First-principles data

At the r2SCAN+rVV10 level, a (001)-oriented surface of Sr3GeS2 (space group C2/m, No. 12) shows a surface energy γ of 0.76 J/m^2.

According to r2SCAN, the (11-22) surface of Ta9WGa6C2 (space group P312) has a surface energy γ of 2.48 J/m^2.

According to r2SCAN, the (10-14) surface of YBO3 (space group R-3c) has a surface energy γ of 0.92 J/m^2.

According to r2SCAN+U, a (012)-oriented surface of perovskite calcium manganite (space group Pnma, No. 62) has a surface energy γ of 1.62 J/m^2.

At the r2SCAN+rVV10 level, a (001)-oriented surface of GeSiH3 (space group C2/m, No. 12) shows a surface energy γ of 0.10 J/m^2.

According to r2SCAN, a (010)-oriented surface of Cr11Rb8Cs2Te16 (space group P1, No. 1) has a surface energy γ of 0.12 J/m^2.

According to r2SCAN, a (100)-oriented surface of Al2BeSiP4 (space group I-4, No. 82) has a surface energy γ of 1.44 J/m^2.

According to r2SCAN, the (112) surface of ThSn4 (space group P4/mmm) has a surface energy γ of 0.58 J/m^2.

At the r2SCAN level, a (101)-oriented surface of thallium metaphosphate (TlPO3) (space group P-421c, No. 114) shows a surface energy γ of 0.14 J/m^2.

According to r2SCAN, a (010)-oriented surface of Mo2W6V3 (space group C2/m, No. 12) has a surface energy γ of 3.33 J/m^2.

According to r2SCAN+rVV10, the (01-18) surface of In3GaS4 (space group R3m) (remark: perhaps lowered by a distortion) has a surface energy γ of 0.50 J/m^2.

At the r2SCAN level, a (111)-oriented surface of yttrium platinum antimonide (YPtSb) (space group F-43m, No. 216) (remark: may be polar) shows a surface energy γ of 1.48 J/m^2.

At the r2SCAN level, a (20-23)-oriented surface of Zr2CN (space group P63/mmc, No. 194) shows a surface energy γ of 2.23 J/m^2.

According to r2SCAN, a (101)-oriented surface of BP7O10N6 (space group P1, No. 1) (remark: may be polar) has a surface energy γ of 1.30 J/m^2.

At the r2SCAN level, the (001) surface of CsSnBi (space group P-4m2) shows a surface energy γ of 0.17 J/m^2.

At the r2SCAN level, a (20-1)-oriented surface of Sr2Te7O16 (space group C2, No. 5) shows a surface energy γ of 0.51 J/m^2.